Simulation summary

Q: What does HSE give for the Hf_Si-O_i complex in α-quartz silica (lowest-energy structure taken separately for each charge) (remark: depends on the cell's size; not checked against measurements)?
A: The pressure coefficient of the transition level's height above the valence band (-1/-2) is 91 meV/GPa and the pressure coefficient of the transition level's depth below the conduction band (-1/-2) is 14 meV/GPa.